According to PET-OMat-S (machine-learned potential), Pb3Ge2Te5 [No. 166] (+2% biaxial strain in the (10-10) plane) has a total energy per atom referenced to zero strain of 5.193 meV atom⁻¹ and an average in-plane stress (σ_xx + σ_yy)/2 (tensile > 0) of 1.247 GPa.
At the rSCAN level, SiTeO4 [No. 65] shows an average electron effective mass of 0.95 m₀.
At the PBE+D3(BJ) level, Mg2AsI [No. 160] shows an atomic volume of 30.6 Å3/atom.
According to PBE+D3(BJ), ordered WS1.75Te0.25 [No. 156] (-3% uniaxial strain along [11-20]) has an atomic volume of 17.8 Å3/atom.
According to LDA, LiAg3 [No. 139] has an atomic volume of 15.3 Å3/atom.
At the HSE06 level, T2-MgAl2C2 [P-3m1] (-1.6% biaxial strain in the (11-20) plane) shows a theoretical minimum direct band gap of 3.774 eV.
According to SevenNet-l3i5 (machine-learned potential), Pb2SnTiO6 [R3m] has an atomic volume of 13.5 Å3/atom.
According to PBEsol, ordered GeZr0.5Ti0.5O3 [No. 25] (at 12 GPa) has an a-axis lattice constant of 3.760 Å, a lattice parameter b of 7.472 Å, a unit-cell edge length c of 4.192 Å, a volumetric mass density of 5.363 g/cm3, an average nearest-neighbor distance of 1.924 Å and a d_min(Ti–first shell) of 1.719 Å.